RPBE at r2SCAN's lattice predicts that the complex formed by substitutional aluminum on the gallium site and substitutional silicon on the gallium site in InGaZnO<sub>4</sub> (P2/m, no. 10) (Ga and Zn ordered in rows, charge +1, C1 but nearly Cs symmetry) has an average distance between the defect Si atom and 4 neighboring O atoms of 1.666 angstrom and an average distance between the defect Al atom and 4 neighboring O atoms of 1.792 angstrom.

r²SCAN gives a silicon-on-hafnium antisite in hafnon (HfSiO<sub>4</sub>) (charge 0, Cs symmetry) (remark: the structure may be metastable in r2SCAN) an average distance between the defect Si atom and 4 neighboring O atoms of 1.778 angstrom and a net integrated spin magnetization of 0 μ_B.

HSE06 at r2SCAN's lattice gives the complex formed by substitutional silicon on the hafnium site and an oxygen vacancy in m-HfO<sub>2</sub> (charge +2, at a 3-fold site of O and a 4-fold site of O, C1 symmetry) an average distance between the defect Si atom and 4 neighboring O atoms of 1.677 angstrom.

HSE06 at r2SCAN's lattice predicts that substitutional silicon on the yttrium site in cubic Y<sub>2</sub>O<sub>3</sub> (charge +1, C2 symmetry) has an average distance between the defect Si atom and 4 neighboring O atoms of 1.686 angstrom.